Computed values

We ran r2SCAN+rVV10 with HSE06 band edges on PtGe2(010) on top of KF(100) (remark: this method failed a lab check: a barrier's change between two metals on one substrate) and found that its electron barrier is 2.70 eV and its hole barrier is 5.70 eV. We ran r2SCAN+rVV10 with HSE06 band edges on Ag(001) on ZrO2(−111) (baddeleyite structure) and found that its electron barrier is 1.21 eV. We ran r2SCAN+rVV10 with HSE06 band edges on TiB2(10-12) on top of Cu2ZnGeTe4(001) (remark: this method failed a lab check: a barrier's change between two metals on one substrate) and found that its electron barrier is 0.121 eV and its hole barrier is 0.269 eV. We ran r2SCAN with HSE06 band edges on an Au contact on CdSe(0001) (remark: this method failed a lab check: a barrier's change between two contacts on one III–V crystal; this method failed a lab check: a barrier's change between two nitrides or other such compounds on Si or Ge) and found that its electron barrier is 0.569 eV and its hole barrier is 0.846 eV. In the lab, Au on CdSe shows a Schottky barrier for electrons of 0.49 eV (300 K, vacuum cleaved, photoresponse).